First-principles data

Q: What does r2SCAN give for ZnCoMn2 (P4/mmm)?
A: The magnetic moment is 2.1 μB per atom.

Task: estimate the HSE06 result for IrSc2Ni3Ba6O18 (R-3m) (remark: the magnetic order is undecided).
Answer: magnetic moment 0.0 μB per atom

Q: What does r2SCAN+rVV10 give for (KrF2)2·HF (Cm)?
A: The magnetic moment is 0.0 μB per atom.

Q: What does r2SCAN give for VSrO3F (P-62m)?
A: The magnetic moment is 0.0 μB per atom.

Q: What does r2SCAN+rVV10 give for Ge2Bi5 (P-1)?
A: The magnetic moment is 0.0 μB per atom.

Task: estimate the r2SCAN result for ScTi2CN2 (Immm).
Answer: magnetic moment 0.0 μB per atom

Q: What does r2SCAN give for dizirconium carbide (Zr2C) (R-3m)?
A: The magnetic moment is 0.0 μB per atom.

Task: estimate the r2SCAN result for Ga7C (P21/c).
Answer: magnetic moment 0.0 μB per atom

Q: What does r2SCAN give for Co3Ga (Fm-3m)?
A: The magnetic moment is 1.3 μB per atom.

Task: estimate the r2SCAN result for TiMoSi2 (Pbam).
Answer: magnetic moment 0.0 μB per atom

Task: estimate the r2SCAN result for Cu2IrO4 (P-1).
Answer: magnetic moment 0.0 μB per atom

Q: What does r2SCAN+U give for WLaBa2O6 (P21/c) (remark: the magnetic order is undecided)?
A: The magnetic moment is 0.1 μB per atom.

Task: estimate the r2SCAN result for YNbO3 (Pbcm).
Answer: magnetic moment 0.0 μB per atom

Task: estimate the r2SCAN result for Al2SrBa2N4 (P-1).
Answer: magnetic moment 0.0 μB per atom

Task: estimate the r2SCAN result for Hf2TcPd (Fm-3m).
Answer: magnetic moment 0.0 μB per atom

Q: What does r2SCAN give for Pd6NiCoSi4 (P-62m)?
A: The magnetic moment is 0.0 μB per atom.

Q: What does r2SCAN+rVV10 give for RuNb2MgSe6 (C2/m)?
A: The magnetic moment is 0.0 μB per atom.

Q: What does r2SCAN give for Rh2Mn2MgP4 (P21/m)?
A: The magnetic moment is 0.0 μB per atom.

Q: What does r2SCAN give for CaNiSnN2 (P21/m) (remark: the magnetic order is undecided)?
A: The magnetic moment is 0.1 μB per atom.

Q: What does r2SCAN give for Cr3Tb3Ge2Te2 (P4mm) (remark: 4f moments left out; the magnetic order is undecided)?
A: The magnetic moment is 0.4 μB per atom.

Q: What does r2SCAN+rVV10 give for CuAuO4Se (P21/c) (remark: the magnetic order is undecided)?
A: The magnetic moment is 0.0 μB per atom.

Q: What does r2SCAN give for silver aluminum oxide (AgAlO2) (P2/m)?
A: The magnetic moment is 0.0 μB per atom.

Task: estimate the r2SCAN result for BeMgSiO4 (Pc).
Answer: magnetic moment 0.0 μB per atom

Q: What does r2SCAN give for NiTh2P2 (P63/mmc)?
A: The magnetic moment is 0.0 μB per atom.